Formula  Case  Theory  Remark  Result
InGaZnO4 in the amorphous phase  O atom (bonded to 1 In, 1 Ga and 1 Zn at 1.85 to 2.12 Å), melt-quench model no. 7, without defects  HSE06 on r2SCAN geometries  such values missed their lab check; a learned potential made the glass  NQCC C_Q for ¹⁷O 5.41 MHz
hydroxylated m-HfO2(-111) (2.3 terminal OH and 2.3 μ-OH per nm²)  band of the O-H stretch of hydrogen-bonded OH bonded to two Hf (2 modes per cell) at the reacting site before the step O-H* + HfCl4 → O-HfCl3* + HCl, cell area 1.3 nm²  r2SCAN+rVV10  not checked against measurements  absolute IR intensity A per cell (E-field perpendicular to the surface) 75 km/mol
non-crystalline SiO2 with 4.1 surface OH groups per square nanometer  reaction O-H* + HfCp(NMe2)3 → O-Hf(C5H5)(NMe2)2* + HNMe2 (HfCp(NMe2)3 = (cyclopentadienyl)tris(dimethylamido)hafnium) at a full inhibitor layer of butyl(dimethylamino)dimethylsilane (bound by SiMe2(nBu)(NMe2) + H* → SiC6H15* + C2H7N; 2.1 per nm²), 1.45 nm² supercell  r2SCAN+rVV10  not checked against measurements; a spectator ligand has slipped on or left its metal; one patch of a glass that a learned potential made; the slab has a lower form  reaction energy to the adsorbed products, relative to the separated reactants -0.08 eV
step from cyclo[C(CHCH3)CHCHCHCHCH]* and O* (initial state) to cyclo[C(CHCH2)CHCHCHCHCH]* and OH* (final state) on the Ru(0001) facet  -  optB88-vdW//rev-vdW-DF2  not checked against measurements  reaction energy with each species adsorbed separately 0.49 eV